[harmonic transition-state theory on rev-vdW-DF2] the reaction SiH3Cl* → SiH3* + Cl* on Co/Si-terminated CoSi(100) precovered with 8.5 Cl per nm², 1.17 nm² cell (remark: this method missed its lab check on clean surfaces' barriers; the surface itself rearranges; the layer rearranges into a higher form than its reference, and a lower one may exist; the saddle has no imaginary mode on a rigid slab): 300 °C reverse rate constant per site at unit coverages, log10(k/s⁻¹) = -3.7
[harmonic transition-state theory on RPBE//rev-vdW-DF2] reaction Ru(dmpd)2* → Ru(CH3C(CH)CHC(CH2)CH3)(dmpd)* + H* on Ru(0001), dmpd: 2,4-dimethylpentadienyl: 300 °C reverse rate constant per site at unit coverages, log10(k/s⁻¹) = -5.4, log10 of the reaction probability per gas-surface collision at 300 °C = -14.2